Q: What does r2SCAN give for the Mg<sub>4</sub>ScSe<sub>5</sub>(100) surface (I4/mmm) (3.8 Å thin film)?
A: The work function φ is 3.1 eV.

Task: estimate the rev-vdW-DF2 result for a 2D sheet of WReO<sub>6</sub> (Amm2) (1-layer) (remark: doubtful).
Answer: work function φ 6.0 eV

Q: What does PBEsol give for a (001) slab of Ca<sub>2</sub>In<sub>2</sub>Bi<sub>3</sub> (approximately 10 Å in thickness, {0001}-oriented in the parent hexagonal frame, cadmium in place of the outermost indium)?
A: The work function φ is 4.8 eV.

Task: estimate the BEEF-vdW result for the (110) surface of Ni4AgAl5 (P4/mmm) (6.1 Å film).
Answer: work function φ 4.9 eV